[HSE06] tetragonal PtRh2S4 (space group I4_1/amd), neutral xenon at an interstitial site, 28-atom host supercell: N(E) within ~0.4 eV of EF = 0.219 states/eV per atom
[r2SCAN+rVV10] Ta3W3B4 (space group C2), neutral B vacancy (site 3 of 3), 30-atom cell: N(E) within ~0.4 eV of EF = 0.290 states/eV per atom